r2SCAN molecular dynamics predicts that one impact of a neutral 30 eV Ar atom on graphite(0001) surface (incident along the normal, on a line that passes 0.08 Å from C at the top and 1.36 Å from C at the top, slab at 0 K, depths below the host's highest atom, negative above it) (remark: one trajectory, not a mean) has a substrate kinetic energy Ek at 69 fs of 10.90 eV, a substrate kinetic energy Ek at 82.2 fs of 10.91 eV, a substrate kinetic energy Ek at 93.3 fs of 10.58 eV and a substrate kinetic energy Ek at 135.7 fs of 7.66 eV.

r2SCAN meta-GGA gives a Zn atom (bonded to 4 O at 1.95 to 2.15 Å) in non-crystalline In–Ga–Zn oxide with [In]:[Ga]:[Zn] = 1:1:2 (defect-free, quenched sample 3) (remark: such values missed their lab check; a learned potential made the glass) a ⁶⁷Zn quadrupolar coupling constant C_Q of 26.1 MHz and a η (EFG) of 0.40.

HSE06 on r2SCAN geometries gives heavily tantalum-doped β-Ga₂O₃ (C2/m) with dopants occupying 4.17% of the gallium sites (1.6×10²¹ atoms/cm³) (periodic array of neutral dopants, site beside 6 O, at the undoped r2SCAN lattice, no spin-orbit coupling) (remark: not checked against measurements) a M_tot per dopant of 1 Bohr magnetons, a spin magnetic moment at the Ta site of 0.74 Bohr magnetons and a magnetic moment on the atoms neighboring Ta of -0.01 Bohr magnetons.

scalar-relativistic r2SCAN predicts that a neutral Ta atom interacting with a neutral Bi atom in vacuum (lowest electronic state found) has an E_HOMO at R = 0.45 Å of -3.40 eV, an E_HOMO at R = 0.5 Å of -4.46 eV, an E_HOMO at R = 0.6 Å of -4.82 eV, an E_HOMO at R = 0.7 Å of -5.41 eV, an E_HOMO at R = 0.8 Å of -5.34 eV and an E_HOMO at R = 0.9 Å of -5.01 eV.

DFT (PBEsol) predicts that F on N's site next to a vacancy of N in wurtzite GaN (P63mc) (in the lowest form on its migration path) (remark: the pair may not be bound; a rival form or path lies close; not checked against measurements) has a relaxation volume in charge state +3 with the Fermi level at the valence band maximum of 7.6 Å³ and a defect relaxation volume in charge state +3 at EF = E_CBM of 24.4 Å³.

B3LYP-D4/C-PCM with no outer waters predicts that [Hf(C₂H₅O₂)(OH)₃(H₂O)] dissolved in water (distorted octahedral, singlet, ligand bound by 1 alcohol O and 1 alcohol OH, protonated at coordinated alcohol O; ligand, in any protonation state: ethylene glycol) has an O–H bond length of the H with the most positive partial charge of 0.971 Å, a vibrational zero-point energy of 356.8 kJ mol⁻¹ and a ligancy of Hf of 6.

PBE0-D3(BJ) gives the gas-phase reaction SiCl3(NSi2H6) → SiCl3 + NSi2H6 (NSi2H6: disilylamido) (remark: not checked against measurements) a DH_298 (bond dissociation enthalpy) of 462.2 kJ mol⁻¹ and a molar reaction entropy Δ_rS_m at 298 K and 1 bar of 203 J/(mol K).

RPBE//r2SCAN+rVV10 predicts that the reaction Hf-O-H* + Hf(NMe2)4 → Hf-O-Hf(NMe2)3* + HNMe2 (next cycle's ligand exchange; following O-H* + HfCl4 → O-HfCl3* + HCl and then O-HfCl3* + H2O → O-HfCl2(OH)* + HCl and then O-HfCl2(OH)* + H2O → O-HfCl(OH)2* + HCl and then O-HfCl(OH)2* + H2O → O-Hf(OH)3* + HCl; the grafted Hf is bonded to one O and one OH of the surface) on α-cristobalite SiO₂(101) terminated by 4.9 non-geminal single silanol groups per nm² (1.63 nm² cell) (remark: r2SCAN+rVV10 missed its lab check on barriers; a lower path may exist; other bonds change too) has an energy barrier measured from the adsorbed state of 0.10 eV, an apparent activation energy (TS relative to the separated reactants) of 0.17 eV, a reverse barrier height with respect to the products in their adsorbed state of 1.02 eV and a maximum uphill energy along the full pathway through desorption, from any state to any later one of 0.36 eV.